Computed values

formula, space group, method, reflectivity (450 nm) [%], reflectivity (550 nm) [%], reflectivity (633 nm) [%], reflectivity (650 nm) [%]
monoclinic Ag₂Au₂Ga₃, #12, DFT (r2SCAN), 67, 69, 68, 69